Simulation summary

* YbNiAl2 (Cmcm): DFT (r2SCAN) width of the energy range where the principal components of Re ε differ in sign 0.00 eV, absorptive part ε_2 of the interband dielectric function averaged from 800 to 2500 nm 33
* CrVI4 (P-1): r2SCAN+U+rVV10 cell volume per atom 33.0 Å^3/atom